Relaxed structures from a DFT study of these cases:
- an N vacancy with added H near the interface of Si3N4 on the polar faces of Al0.25Ga0.75N
- an N vacancy near the interface of Si3N4 on the polar faces of Al0.25Ga0.75N

They can include metastable forms and reference structures, such as a clean host or a free molecule. Learned potentials proposed many of the starting structures, and made any amorphous part.

A periodic cell (Al20Ga55H22N145Si50, charge +2), relaxed in r2SCAN:
292
Lattice="11.4786 0 0 -0.4415 11.4701 0 -0.3003 -0.2072 23.7841" pbc="T T T"
H 7.28 10.317 0.018
N 10.195 1.201 0.476
N 0.041 6.633 0.538
N 9.174 4.41 0.68
N 6.991 1.982 0.784
N 3.833 2.716 0.836
N 0.749 3.524 0.84
N 6.09 5.029 0.769
N 2.125 8.9 0.843
N 10.562 9.682 0.822
N 4.306 11.08 0.775
N 1.635 0.419 0.946
N 3.1 5.806 0.948
N 8.305 7.372 0.92
N 5.244 8.043 0.914
N 7.469 10.422 1.004
Ga 8.739 2.501 1.246
Ga 10.14 7.861 1.334
Al 9.249 10.968 1.316
Ga 6.539 0.278 1.424
Ga 3.359 0.894 1.438
Al 0.405 1.68 1.357
Ga 5.689 3.19 1.4
Ga 10.951 4.874 1.403
Ga 7.836 5.574 1.449
Ga 1.791 7.051 1.376
Al 0.839 10.19 1.414
Ga 2.579 4.099 1.459
Al 4.763 6.271 1.452
Ga 6.987 8.633 1.544
Ga 3.901 9.331 1.497
N 9.227 10.938 3.236
N 0.357 1.757 3.276
N 8.791 2.518 3.257
N 10.964 4.848 3.317
N 10.102 7.844 3.297
N 0.859 10.078 3.327
N 6.529 0.207 3.374
N 3.49 0.955 3.385
N 5.663 3.323 3.359
N 2.574 4.057 3.41
N 7.826 5.549 3.374
N 4.824 6.33 3.377
N 1.733 7.114 3.376
N 3.896 9.322 3.425
N 6.949 8.615 3.455
Ga 1.683 0.445 3.915
Ga 10.096 1.242 3.941
Ga 6.998 2.014 3.926
Al 3.04 5.832 3.921
Ga 10.547 9.651 3.929
Ga 3.903 2.754 3.982
Ga 0.803 3.52 3.966
Ga 9.202 4.289 3.954
Al 6.088 5.058 3.973
Ga -0.034 6.611 3.993
Ga 8.333 7.345 3.977
Al 5.216 8.081 4.013
Al 2.135 8.858 3.997
Ga 7.457 10.435 3.968
Ga 4.344 11.145 4.03
N 1.692 0.458 5.897
N 10.096 1.226 5.901
N 6.99 1.959 5.904
N 3.896 2.751 5.93
N 0.772 3.546 5.931
N 9.254 4.303 5.916
N 6.108 5.045 5.865
N 2.995 5.849 5.856
N 8.337 7.362 5.922
N 5.192 8.133 5.899
N 2.16 8.854 5.907
N 10.535 9.652 5.89
N 7.425 10.456 5.929
N -0.034 6.56 5.954
N 4.369 11.131 5.987
Al 6.547 0.215 6.523
Ga 0.384 1.735 6.547
Ga 8.761 2.499 6.506
Ga 5.671 3.258 6.522
Ga 2.573 4.053 6.507
Al 10.983 4.807 6.528
Ga 7.873 5.562 6.496
Ga 4.773 6.322 6.506
Al 1.716 7.098 6.494
Ga 10.113 7.876 6.53
Ga 6.978 8.645 6.501
Al 3.891 9.369 6.517
Ga 0.828 10.146 6.548
Ga 9.213 10.915 6.543
Ga 3.453 0.964 6.552
N 6.536 0.218 8.435
N 10.995 4.799 8.447
N 7.827 5.562 8.449
N 1.715 7.099 8.399
N 3.917 9.332 8.415
N 3.419 1.001 8.525
N 0.418 1.695 8.533
N 8.759 2.501 8.46
N 5.634 3.284 8.49
N 2.619 4.008 8.479
N 4.824 6.318 8.475
N 10.104 7.915 8.49
N 6.948 8.626 8.46
N 0.836 10.19 8.543
N 9.217 10.913 8.512
Ga 9.192 4.308 9.013
Al 6.099 5.034 9.032
Ga -0.048 6.622 9.041
Ga 8.32 7.369 9.016
Al 5.217 8.093 9.013
Ga 4.308 11.139 9.048
Ga 10.089 1.237 9.104
Ga 6.98 1.999 9.08
Al 3.904 2.753 9.083
Ga 0.858 3.504 9.092
Ga 3.022 5.816 9.07
Ga 2.153 8.864 9.105
Ga 7.426 10.415 9.072
Al 1.72 0.452 9.163
Ga 10.553 9.684 9.2
N 6.116 5.003 10.937
N 5.2 8.093 10.907
N 3.908 2.761 10.993
N 9.198 4.316 10.96
N 2.96 5.844 11.028
N -0.044 6.652 11.005
N 8.345 7.39 10.953
N 7.429 10.421 11.042
N 4.259 11.055 10.998
N 1.692 0.452 11.107
N 10.072 1.303 11.065
N 7.042 1.984 11.065
N 0.849 3.47 11.123
N 2.173 8.811 11.089
N 10.546 9.746 11.295
Ga 11.01 4.806 11.415
Ga 7.837 5.616 11.533
Ga 4.777 6.285 11.54
Ga 6.96 8.616 11.533
Ga 6.459 0.172 11.578
Al 0.358 1.696 11.645
Al 8.78 2.579 11.572
Ga 5.67 3.228 11.616
Al 3.925 9.28 11.588
Ga 3.488 0.972 11.696
Ga 2.629 4.056 11.749
Al 1.679 7.078 11.652
Ga 10.062 7.929 11.722
Ga 9.113 11.044 11.757
Ga 0.952 10.127 11.873
H 10.075 6.002 12.846
H 0.23 1.541 13.234
H 3.786 1.153 13.292
N 6.074 -0.006 13.409
N 8.918 2.962 13.396
N 10.652 5.345 13.379
N 5.006 6.134 13.443
N 6.941 8.329 13.432
N 8.048 5.806 13.486
N 2.962 4.298 13.63
N 1.45 7.156 13.559
N 4.058 8.729 13.557
N 5.563 3.153 13.713
N 9.009 0.009 13.807
N 1.552 9.842 13.828
H 6.538 3.373 13.943
H 4.289 9.671 13.924
Si 9.066 4.559 13.96
Si 8.321 7.447 13.963
Si 5.464 7.643 14.043
H 0.259 4.174 14.068
Si 4.571 4.673 14.191
Si -0.075 6.796 14.177
H 0.457 2.594 14.25
Si 2.418 8.4 14.337
Si 5.548 1.331 14.416
H 9.305 10.986 14.361
Si 6.932 11.194 14.474
Si 8.81 1.714 14.558
N 0.501 3.491 14.797
N 7.23 1.395 15.119
Si 2.228 3.917 15.095
Si 0.884 10.639 15.115
N 1.475 0.856 15.379
N 10.661 10.639 15.546
N 9.169 4.361 15.62
N 8.515 7.931 15.639
N 10.105 1.86 15.741
N 3.337 2.732 15.701
N 5.703 7.661 15.75
N 4.628 0.46 15.762
N 6.577 10.193 15.779
N 4.686 4.831 15.924
N -0.377 6.813 15.862
Si 10.552 3.474 16.03
N 2.812 8.056 16.009
Si -0.14 0.793 16.169
Si 2.997 1.173 16.154
H 9.041 5.159 16.234
N 1.936 5.253 16.209
Si 7.043 8.618 16.278
N 1.308 10.061 16.748
Si 4.522 3.344 16.835
Si 9.805 7.614 16.75
Si 4.383 7.934 16.756
Si 5.262 10.878 16.783
H 6.413 2.075 16.917
Si 3.437 5.403 17.045
Si 0.512 5.742 17.022
Si -0.344 10.201 17.173
N -0.379 4.189 17.439
N 4.252 9.579 17.387
Si 2.518 9.18 17.463
N 5.678 2.366 17.568
H 6.82 6.036 17.664
N 2.579 1.36 17.793
N 10.317 8.915 17.795
N -0.156 0.317 17.871
N 9.4 6.429 17.902
N 4.051 6.703 17.942
N 6.848 0.13 18.024
N 3.466 4.01 18.033
N 7.109 8.768 17.988
H 2.076 0.608 18.238
N 0.611 6.745 18.426
Si 7.926 5.988 18.634
H 8.68 2.148 18.662
Si 7.37 10.367 18.73
Si 2.664 2.738 18.801
Si 10.059 3.874 18.918
Si 5.901 1.283 19.011
N 9.648 2.202 18.964
N 8.361 4.428 19.185
Si 10.566 6.511 19.212
N 2.097 8.852 19.182
Si 10.356 0.681 19.301
N 8.975 10.669 19.357
Si 10.104 9.296 19.509
Si 6.504 8.125 19.564
Si 4.277 6.276 19.677
N 4.971 -0.062 19.8
N 1.29 3.028 19.823
Si 1.607 7.27 19.801
N 10.937 4.978 19.906
N 3.821 2.303 19.965
N 5.423 4.901 20.002
N 2.564 5.859 20.12
N 7.5 6.857 20.08
N 4.894 7.923 20.109
N 6.407 2.483 20.218
N 9.892 7.761 20.152
N 6.636 9.753 20.16
Si 7.11 4.055 20.295
N 2.137 0.322 20.358
Si 1.716 10.067 20.441
Si 1.128 4.653 20.477
N -0.032 9.888 20.452
Si 4.898 3.371 20.614
Si 3.772 0.742 20.652
Si 4.779 9.739 20.654
Si 1.123 1.595 20.918
N 10.985 0.929 21.004
H -0.392 10.699 20.975
Si 8.693 7.364 21.32
N 0.699 7.366 21.401
H 0.161 8.232 21.365
N 3.136 9.879 21.523
Si 7.258 10.094 21.767
N 8.365 0.282 22.008
N 7.347 4.329 22.029
N 0.767 4.83 22.18
N 9.548 6.026 22.205
N 8.206 8.744 22.156
H 7.56 0.824 22.349
N 4.071 0.944 22.326
N 4.508 3.649 22.265
N 5.528 10.148 22.251
Si 9.801 1.255 22.39
N 1.668 2.299 22.395
N 10.106 3.035 22.374
H 5.467 6.141 22.389
Si -0.164 6.244 22.507
Si 8.956 4.403 22.692
Si 5.763 4.754 22.803
Si 4.051 10.83 22.813
Si 3.424 2.414 22.902
Si 0.367 3.35 22.902
H 1.902 8.674 23.606
H 10.213 9.453 23.582
H 7.946 7.318 23.693
H 4.973 7.894 23.677

A periodic cell (Al20Ga55H22N145Si50), relaxed in r2SCAN:
292
Lattice="11.4786 0 0 -0.4415 11.4701 0 -0.3003 -0.2072 23.7841" pbc="T T T"
H 7.293 10.31 0.013
N 10.194 1.199 0.469
N 0.037 6.632 0.53
N 9.169 4.409 0.672
N 6.99 1.977 0.78
N 3.828 2.713 0.831
N 0.745 3.523 0.832
N 6.089 5.025 0.764
N 2.126 8.896 0.835
N 10.563 9.68 0.816
N 4.302 11.077 0.773
N 1.635 0.414 0.939
N 3.101 5.803 0.941
N 8.304 7.37 0.913
N 5.245 8.04 0.908
N 7.471 10.419 1.001
Ga 8.741 2.497 1.24
Al 0.404 1.677 1.348
Ga 10.14 7.857 1.328
Al 9.251 10.967 1.312
Ga 6.538 0.273 1.419
Ga 3.358 0.891 1.435
Ga 5.687 3.186 1.393
Ga 10.947 4.873 1.394
Ga 7.834 5.572 1.442
Al 4.764 6.267 1.448
Ga 1.789 7.046 1.366
Al 0.84 10.186 1.409
Ga 2.576 4.096 1.453
Ga 6.989 8.63 1.541
Ga 3.903 9.328 1.493
N 9.233 10.931 3.231
N 0.361 1.748 3.267
N 8.796 2.509 3.251
N 10.967 4.841 3.307
N 10.108 7.838 3.288
N 0.865 10.071 3.32
N 6.534 0.199 3.368
N 3.495 0.948 3.381
N 5.667 3.316 3.353
N 2.58 4.05 3.4
N 7.831 5.543 3.365
N 4.831 6.323 3.37
N 1.74 7.107 3.366
N 6.955 8.608 3.45
N 3.902 9.314 3.419
Ga 1.688 0.438 3.921
Ga 10.102 1.234 3.943
Ga 7.003 2.007 3.929
Al 3.047 5.823 3.919
Ga 10.553 9.643 3.932
Ga 3.908 2.747 3.984
Ga 0.808 3.511 3.961
Ga 9.206 4.281 3.952
Al 6.096 5.051 3.973
Ga -0.028 6.604 3.989
Ga 8.339 7.337 3.978
Al 5.224 8.073 4.014
Al 2.141 8.851 3.995
Ga 7.463 10.427 3.974
Ga 4.35 11.138 4.032
N 3.01 5.834 5.844
N 1.702 0.446 5.895
N 10.105 1.212 5.898
N 6.998 1.948 5.901
N 3.908 2.74 5.926
N 0.784 3.531 5.915
N 9.261 4.292 5.904
N 6.124 5.035 5.859
N -0.02 6.548 5.939
N 8.35 7.353 5.914
N 5.206 8.122 5.895
N 2.172 8.845 5.897
N 10.545 9.64 5.884
N 7.436 10.444 5.93
N 4.38 11.121 5.983
Al 6.559 0.203 6.533
Ga 8.772 2.488 6.514
Ga 5.682 3.251 6.533
Ga 2.58 4.04 6.514
Al 10.995 4.792 6.52
Ga 7.888 5.556 6.51
Ga 4.788 6.309 6.513
Al 1.733 7.085 6.489
Ga 10.127 7.863 6.541
Ga 6.994 8.63 6.519
Al 3.903 9.356 6.521
Ga 3.462 0.953 6.561
Ga 0.393 1.724 6.559
Ga 0.836 10.132 6.563
Ga 9.226 10.9 6.561
N 6.55 0.204 8.437
N 11.011 4.774 8.412
N 1.748 7.081 8.375
N 3.936 9.318 8.409
N 3.432 0.987 8.525
N 0.428 1.679 8.53
N 8.773 2.487 8.457
N 5.65 3.277 8.493
N 2.628 3.988 8.472
N 7.853 5.56 8.452
N 4.849 6.3 8.469
N 10.135 7.893 8.48
N 6.97 8.608 8.468
N 0.847 10.171 8.543
N 9.235 10.887 8.521
Ga 9.22 4.3 9.024
Ga -0.014 6.586 9.037
Al 5.235 8.076 9.023
Ga 10.1 1.217 9.122
Ga 6.995 1.987 9.094
Al 3.915 2.743 9.097
Ga 0.86 3.497 9.12
Al 6.132 5.027 9.054
Ga 3.043 5.795 9.075
Ga 8.363 7.366 9.069
Ga 2.168 8.841 9.112
Ga 7.44 10.398 9.095
Ga 4.321 11.12 9.063
Al 1.728 0.435 9.174
Ga 10.568 9.646 9.25
N 9.219 4.306 10.946
N 0.05 6.593 10.945
N 5.21 8.071 10.903
N 3.924 2.749 10.996
N 6.171 5 10.955
N 3.011 5.805 11.015
N 8.423 7.415 10.991
N 4.27 11.035 11.005
N 1.7 0.433 11.104
N 10.074 1.281 11.071
N 7.051 1.973 11.065
N 0.844 3.457 11.113
N 2.192 8.789 11.076
N 7.433 10.407 11.056
N 10.568 9.702 11.303
Ga 11.006 4.831 11.5
Ga 6.469 0.162 11.593
Al 8.792 2.581 11.585
Ga 5.688 3.226 11.628
Ga 7.911 5.644 11.554
Ga 4.811 6.257 11.552
Ga 6.975 8.594 11.556
Al 3.933 9.253 11.602
Ga 3.49 0.958 11.703
Al 0.363 1.686 11.655
Al 1.735 7.034 11.661
Ga 2.616 4.034 11.767
Ga 9.132 11.004 11.78
Ga 10.224 7.831 11.882
Ga 0.955 10.095 11.879
H 0.222 1.514 13.234
H 3.747 1.135 13.294
H 9.05 8.662 13.311
N 6.062 0.016 13.418
N 8.881 3.014 13.389
N 10.84 5.155 13.424
N 6.748 8.317 13.433
N 8.229 5.949 13.456
N 4.976 6.078 13.457
N 1.538 7.055 13.541
N 2.925 4.231 13.646
N 3.989 8.697 13.566
N 5.55 3.144 13.717
N 8.979 0.043 13.805
N 1.497 9.78 13.825
H 0.009 4.484 13.866
Si 9.179 4.639 13.924
Si 8.207 7.604 13.945
H 6.52 3.38 13.954
Si -0.137 6.837 13.964
H 4.237 9.623 13.954
Si 5.355 7.602 14.063
Si 4.518 4.629 14.207
H 0.424 2.633 14.299
Si 2.365 8.326 14.322
Si 5.539 1.346 14.428
H 9.28 11.034 14.366
Si 6.918 11.218 14.488
Si 8.779 1.772 14.562
N 0.53 3.366 15.015
N 7.204 1.415 15.141
Si 2.147 3.887 15.114
Si 0.858 10.601 15.106
N 1.496 0.804 15.363
N 10.63 10.66 15.518
N 9.186 4.368 15.586
N 8.452 7.948 15.644
N 3.345 2.733 15.709
N 4.615 0.458 15.766
N 10.046 1.857 15.758
N -0.406 6.834 15.772
N 5.647 7.659 15.767
N 6.546 10.199 15.782
N 4.678 4.831 15.939
Si 10.583 3.472 16.015
N 2.775 8.056 16.023
Si -0.14 0.827 16.114
Si 2.988 1.174 16.143
H 9.059 5.159 16.203
N 1.926 5.258 16.222
Si 6.994 8.616 16.279
Si 9.79 7.614 16.681
N 1.247 10.037 16.749
Si 4.509 3.345 16.84
Si 4.337 7.938 16.771
Si 5.23 10.875 16.778
H 6.389 2.066 16.913
Si 0.47 5.785 16.949
Si 3.412 5.396 17.045
Si -0.404 10.221 17.143
N 11.045 4.236 17.445
Si 2.472 9.179 17.449
N 4.212 9.588 17.398
N 5.667 2.366 17.577
H 6.781 6.055 17.664
N -0.182 0.338 17.843
N 2.561 1.353 17.791
N 10.262 8.931 17.764
N 9.369 6.46 17.878
N 6.829 0.129 18.025
N 3.459 4.008 18.049
N 4.024 6.697 17.953
N 7.061 8.773 17.991
H 2.002 0.618 18.197
N 0.58 6.77 18.395
H 8.72 2.157 18.504
Si 7.907 6.008 18.61
Si 7.349 10.367 18.723
Si 2.64 2.736 18.792
Si 10.041 3.902 18.888
Si 5.898 1.285 19.006
N 9.62 2.223 18.974
N 8.333 4.448 19.169
Si 10.541 6.527 19.172
N 2.081 8.855 19.184
Si 10.335 0.698 19.268
N 8.954 10.681 19.348
Si 10.084 9.302 19.473
Si 6.477 8.129 19.559
Si 4.244 6.281 19.671
N 4.96 -0.051 19.809
N 1.261 3.032 19.815
Si 1.572 7.274 19.771
N 10.907 5.002 19.905
N 3.778 2.314 19.986
N 5.398 4.912 20.013
N 2.528 5.864 20.113
N 7.481 6.865 20.074
N 9.876 7.772 20.137
N 4.871 7.928 20.117
N 6.38 2.493 20.218
N 6.619 9.757 20.161
Si 7.089 4.066 20.277
N 2.12 0.322 20.365
N -0.055 9.895 20.432
Si 1.694 10.066 20.432
Si 1.095 4.663 20.454
Si 3.752 0.749 20.65
Si 4.874 3.378 20.607
Si 4.761 9.742 20.65
Si 1.105 1.602 20.905
H -0.418 10.709 20.946
N 10.965 0.939 20.989
Si 8.679 7.373 21.301
N 0.679 7.377 21.398
H 0.132 8.237 21.356
N 3.119 9.881 21.525
Si 7.243 10.094 21.76
N 8.351 0.283 22.012
N 7.336 4.331 22.021
N 0.75 4.833 22.169
N 9.531 6.035 22.204
N 8.193 8.746 22.156
N 4.056 0.943 22.329
N 4.497 3.65 22.267
N 5.515 10.148 22.253
H 7.549 0.824 22.358
Si 9.792 1.258 22.369
N 1.653 2.301 22.39
N 10.095 3.039 22.372
H 5.458 6.143 22.394
Si -0.18 6.249 22.489
Si 8.945 4.409 22.679
Si 5.755 4.753 22.794
Si 4.037 10.829 22.807
Si 3.411 2.415 22.895
Si 0.357 3.355 22.892
H 1.902 8.672 23.597
H 10.213 9.451 23.575
H 7.948 7.318 23.686
H 4.975 7.891 23.671

A periodic cell (Al20Ga55H22N145Si50, charge -2), relaxed in r2SCAN:
292
Lattice="11.4786 0 0 -0.4415 11.4701 0 -0.3003 -0.2072 23.7841" pbc="T T T"
N 10.191 1.19 0.464
N 0.037 6.618 0.532
N 9.171 4.397 0.667
N 6.087 5.021 0.75
N 6.982 1.975 0.76
N 3.827 2.706 0.817
N 0.745 3.509 0.826
N 2.11 8.893 0.821
N 10.549 9.673 0.801
N 4.302 11.066 0.759
N 1.623 0.41 0.922
N 3.091 5.8 0.913
N 8.293 7.365 0.897
N 5.23 8.035 0.885
N 7.455 10.42 0.98
Ga 8.731 2.492 1.234
Al 0.394 1.67 1.35
Ga 10.13 7.85 1.319
Al 9.235 10.962 1.298
Ga 6.526 0.277 1.416
Ga 3.348 0.885 1.418
Ga 5.681 3.184 1.383
Ga 2.574 4.093 1.441
Ga 10.946 4.862 1.39
Ga 7.83 5.567 1.431
Al 4.751 6.262 1.43
Ga 1.783 7.042 1.365
Al 0.824 10.184 1.398
Ga 6.974 8.63 1.52
Ga 3.886 9.324 1.478
N 8.77 2.52 3.234
N 9.205 10.941 3.209
N 0.337 1.757 3.258
N 5.641 3.325 3.333
N 10.945 4.849 3.296
N 4.799 6.332 3.348
N 10.082 7.844 3.273
N 0.837 10.077 3.304
N 6.505 0.213 3.353
N 3.467 0.957 3.36
N 2.555 4.062 3.384
N 7.805 5.55 3.35
N 1.714 7.113 3.351
N 6.924 8.618 3.425
N 3.87 9.323 3.397
Ga 1.662 0.447 3.918
Ga 10.073 1.244 3.935
Ga 6.976 2.021 3.926
Ga 9.184 4.29 3.948
Al 3.016 5.833 3.925
Ga 10.522 9.653 3.921
Ga 3.88 2.757 3.977
Ga 0.783 3.524 3.962
Al 6.063 5.061 3.959
Ga -0.055 6.612 3.988
Ga 8.309 7.349 3.967
Al 5.19 8.084 3.996
Al 2.111 8.857 3.987
Ga 7.433 10.441 3.96
Ga 4.319 11.149 4.022
N 6.069 5.056 5.834
N 2.956 5.858 5.839
N 1.657 0.469 5.877
N 10.059 1.239 5.877
N 6.956 1.976 5.88
N 3.862 2.763 5.907
N 0.739 3.566 5.906
N 9.228 4.313 5.888
N -0.066 6.574 5.93
N 8.302 7.375 5.894
N 5.153 8.147 5.863
N 2.126 8.857 5.879
N 10.498 9.662 5.862
N 7.391 10.475 5.901
N 4.337 11.144 5.959
Al 6.512 0.234 6.526
Ga 8.726 2.513 6.519
Ga 5.633 3.272 6.537
Ga 2.537 4.06 6.53
Al 10.952 4.825 6.54
Ga 7.838 5.567 6.483
Ga 4.735 6.338 6.506
Al 1.679 7.108 6.511
Ga 10.079 7.888 6.539
Ga 6.935 8.664 6.49
Al 3.853 9.383 6.514
Ga 3.418 0.979 6.567
Ga 0.347 1.758 6.551
Ga 0.791 10.15 6.552
Ga 9.181 10.928 6.55
N 6.496 0.255 8.41
N 8.715 2.528 8.449
N 10.954 4.838 8.436
N 7.785 5.567 8.399
N 4.773 6.348 8.444
N 1.661 7.113 8.399
N 6.885 8.662 8.415
N 3.865 9.358 8.386
N 3.37 1.021 8.503
N 0.366 1.738 8.496
N 5.59 3.307 8.475
N 2.57 4.019 8.472
N 10.051 7.934 8.469
N 0.788 10.191 8.504
N 9.178 10.933 8.493
Ga 9.159 4.337 9.035
Al 6.054 5.067 9.033
Ga 8.249 7.383 8.985
Al 5.161 8.127 9.018
Ga 10.049 1.262 9.117
Ga 6.932 2.026 9.123
Al 3.859 2.767 9.141
Ga 0.804 3.541 9.149
Ga 2.975 5.825 9.095
Ga -0.107 6.658 9.11
Ga 2.113 8.882 9.123
Ga 7.376 10.446 9.076
Ga 4.263 11.17 9.089
Al 1.655 0.469 9.152
Ga 10.509 9.698 9.239
N 6.077 5.087 10.892
N 8.214 7.405 10.858
N 5.129 8.136 10.89
N 1.504 0.435 10.996
N 10.001 1.34 11.047
N 3.879 2.816 10.998
N 9.159 4.353 10.957
N 2.909 5.861 11.021
N 7.389 10.455 11.016
N 4.242 11.077 10.984
N 6.993 2.021 11.085
N 0.77 3.526 11.142
N -0.119 6.74 11.059
N 2.139 8.836 11.089
N 10.478 9.738 11.269
Ga 10.938 4.917 11.539
Ga 7.795 5.652 11.545
Ga 6.893 8.653 11.518
Ga 6.395 0.197 11.61
Al 0.301 1.716 11.645
Al 8.733 2.621 11.595
Ga 4.729 6.33 11.55
Al 3.889 9.348 11.606
Ga 5.619 3.316 11.671
Al 1.651 7.098 11.69
Ga 9.083 11.061 11.737
Ga 2.603 4.049 11.794
Ga 9.847 7.964 11.819
Ga 0.898 10.159 11.847
Ga 3.307 0.979 12.015
H 0.153 1.504 13.228
N 8.978 2.995 13.403
N 6.906 8.383 13.421
N 5.697 11.244 13.438
N 5.748 3.643 13.549
N 10.837 5.278 13.488
N 8.118 5.842 13.462
N 4.864 6.304 13.453
N 1.649 7.038 13.588
N 4.058 8.837 13.581
H 4.456 1.686 13.738
H 6.676 4.011 13.735
N 2.99 4.279 13.667
N 9.062 0.001 13.778
Si 8.385 7.55 13.784
N 1.498 9.739 13.841
H -0.004 4.552 13.879
Si 9.168 4.63 13.944
H 10.804 7.959 13.931
H 4.267 9.796 13.909
Si 5.444 7.745 14.04
Si 4.604 4.771 14.149
Si 0.101 6.769 14.246
H 0.459 2.639 14.266
Si 2.47 8.357 14.32
H 9.387 11.006 14.306
Si 5.547 1.069 14.475
Si 8.811 1.73 14.541
Si 7.022 11.097 14.469
N 0.58 3.372 14.984
N 7.242 1.318 15.086
Si 2.233 3.841 15.105
Si 0.911 10.573 15.125
N 1.535 0.774 15.407
N 9.244 4.353 15.609
N 8.607 7.912 15.576
N 10.686 10.615 15.56
N 3.396 2.674 15.729
N 10.087 1.819 15.764
N 5.75 7.653 15.754
N 6.678 10.153 15.837
N 4.654 0.283 15.872
N 4.724 4.831 15.924
N -0.268 6.705 15.947
Si 10.637 3.434 16.001
N 2.877 8.04 16.028
Si -0.101 0.787 16.131
Si 3.053 1.113 16.17
H 9.128 5.136 16.236
N 1.988 5.181 16.281
Si 7.135 8.556 16.255
Si 9.88 7.556 16.699
Si 4.595 3.313 16.78
Si 4.44 7.881 16.775
N 1.332 10.004 16.782
Si 5.31 10.77 16.828
H 6.436 1.978 16.863
Si 3.495 5.347 17.051
Si 0.559 5.652 17.069
Si -0.321 10.181 17.171
N 5.744 2.317 17.542
N 11.091 4.134 17.482
Si 2.565 9.126 17.46
N 4.323 9.484 17.493
H 6.831 6.014 17.671
N 2.614 1.31 17.816
N 10.361 8.873 17.792
N -0.132 0.297 17.874
N 9.42 6.419 17.905
N 4.098 6.651 17.965
N 7.172 8.706 17.995
N 6.907 0.076 18.05
N 3.571 3.959 18.054
H 2.026 0.595 18.213
H 8.78 2.08 18.447
N 0.644 6.674 18.488
Si 7.956 5.965 18.617
Si 7.425 10.308 18.725
Si 2.706 2.71 18.777
Si 10.069 3.831 18.907
Si 5.965 1.249 18.982
N 9.629 2.155 19.004
N 8.369 4.4 19.173
Si 10.579 6.466 19.21
N 2.129 8.804 19.205
Si 10.378 0.646 19.283
N 9.018 10.618 19.374
Si 10.152 9.249 19.488
Si 6.531 8.083 19.554
Si 4.3 6.244 19.677
N 5.007 -0.076 19.803
N 1.314 3.002 19.808
Si 1.634 7.231 19.822
N 10.923 4.931 19.935
N 3.802 2.29 20.008
N 5.453 4.879 20.027
N 7.527 6.819 20.087
N 4.929 7.885 20.134
N 6.413 2.458 20.211
N 2.597 5.825 20.154
N 9.93 7.726 20.165
N 6.663 9.711 20.156
Si 7.122 4.03 20.275
N 2.161 0.285 20.375
Si 1.743 10.03 20.434
Si 1.133 4.621 20.462
N -0.001 9.85 20.463
Si 3.796 0.722 20.64
Si 4.912 3.344 20.602
Si 4.81 9.711 20.637
Si 1.147 1.573 20.896
N 11.007 0.91 21
H -0.366 10.665 20.972
Si 8.716 7.336 21.308
N 0.731 7.345 21.442
H 0.194 8.211 21.391
N 3.168 9.849 21.524
Si 7.285 10.058 21.754
N 8.387 0.25 21.998
N 7.361 4.299 22.021
N 0.779 4.804 22.177
N 9.559 6.002 22.211
N 8.229 8.711 22.161
N 5.557 10.128 22.247
H 7.579 0.79 22.33
N 4.089 0.921 22.323
N 4.527 3.627 22.261
Si 9.819 1.235 22.365
N 1.677 2.277 22.386
N 10.113 3.013 22.369
H 5.491 6.128 22.376
Si -0.152 6.219 22.502
Si 8.965 4.382 22.679
Si 5.776 4.736 22.779
Si 4.071 10.808 22.795
Si 3.434 2.396 22.88
Si 0.376 3.326 22.888
H 4.957 7.887 23.649
H 1.883 8.661 23.583
H 10.192 9.439 23.561
H 7.941 7.321 23.67
H 6.933 10.13 23.781
